Computed values

1. α-cobalt metal, substitutional Nb impurity (Nb_{Co}): GGA-PBEsol local moment on the solute -0.4 μB, change in the total moment from the defect -5.4 μB
2. hexagonal close-packed titanium, Mg–vacancy pair (Mg_{Ti}–v_{Ti}), lowest-energy structure on the migration pathway: GGA-PBEsol local moment on the solute 0.0 μB, change in the total moment from the defect 0.0 μB
3. fcc nickel, substitutional Cr impurity (Cr_{Ni}): GGA-PBEsol local moment on the solute -1.4 μB, change in the total moment from the defect -5.5 μB
4. Au in Fm-3m, Mn on Au's site next to a vacancy of Au, in the lowest form on its migration path: RPBE local moment on the solute 4.2 μB, change in the total moment from the defect 4.7 μB